First-principles data

With PET-OMat-S (machine-learned potential), we obtain for SnRuMn2 (F-43m, cubic) a volume of 15.4 Å^3/atom. Calculations on a magnesium dopant on an indium site (site 2 of 3) in AlIn5P6 (Pmm2, orthorhombic) (substituted fraction x = 1/10) with hybrid DFT (HSE06) (remark: doubtful: it includes the strain energy of another functional's geometry) yield a substitution energy E_sub of 0.61 eV. With hybrid DFT (HSE06), we obtain for a (100)-oriented surface of Hf2CN (P4/nmm, tetragonal) (8.0-Å-thick slab) a calculated band gap of 0.00 eV. With PBEsol+DMFT, we obtain for an antimony dopant on a tin site in Sn2FeNb6 (P31m, trigonal) (substituted fraction x = 1/6) a largest screened d-shell local moment in the paramagnetic phase of 0.176 μ_B and a largest equal-time local magnetic moment of any d shell of 1.793 μ_B. Calculations on ZnEuSbF (P4/nmm, tetragonal) with DFT (PBEsol) yield a net magnetization of 1.74 μ_B/atom. With HISS+SOC, we obtain for a (001)-oriented surface of RuTa2 (I4/mmm, tetragonal) (19.3-Å-thick slab) a density of states N(E) averaged over approximately EF ± 0.2 eV of 0.636 states/eV per atom. With rMS-RPBEl, we obtain for Al10NiCo3Ti2 (Amm2, orthorhombic) (remark: doubtful: it includes the strain energy of another functional's geometry) a formation energy referenced to the I4/mmm phases of TiNi2Al5 and TiCo2Al5 of 1.718 meV per atom. Calculations on a rhodium dopant on an iridium site in InIr4Se8 (I-4m2, tetragonal) (substituted fraction x = 1/8) with OFR2 (remark: doubtful: it includes the strain energy of another functional's geometry) yield a substitution energy E_sub of -0.41 eV.